r2SCAN run on tetragonal NaVN₂ (space group P4₁2₁2, tetragonal) finished: theoretical density = 3.10 g/cm³, signed distance to the hull of all other phases (positive above) = -58 meV/atom, cohesion energy = 4.74 eV atom⁻¹
r2SCAN run on monoclinic Zn₃(AsO₄)₂ (space group P2₁/c, monoclinic) finished: theoretical density = 4.58 g/cm³, signed distance to the hull of all other phases (positive above) = 6 meV/atom, cohesion energy = 4.05 eV atom⁻¹ [measured: Zn3(AsO4)2 (phase not stated): density 4.913 g/cm³ (288 K)]
r2SCAN run on trigonal BaSrCaF₆ (space group P3m1, trigonal) finished: theoretical density = 4.25 g/cm³, signed distance to the hull of all other phases (positive above) = 39 meV/atom, cohesion energy = 5.43 eV atom⁻¹
r2SCAN run on monoclinic ScTa₃N₆ (space group C2/m, monoclinic) finished: theoretical density = 8.93 g/cm³, signed distance to the hull of all other phases (positive above) = 191 meV/atom, cohesion energy = 6.93 eV atom⁻¹